Calculated properties

amorphous InGaZnO4 of low density (5.53 g/cm³), 96 O atoms, defect-free, quenched sample 4 by DFT (r2SCAN) (remark: such values missed their lab check; a learned potential made the glass) -> mean absolute ¹⁷O quadrupolar coupling constant C_Q over all sites 4.01 MHz, mean absolute ¹⁷O quadrupolar coupling constant C_Q over the 60 sites coordinated by 3 metal atoms 4.80 MHz, mean absolute ¹⁷O quadrupolar coupling constant C_Q over the 33 sites coordinated by 4 metal atoms 2.63 MHz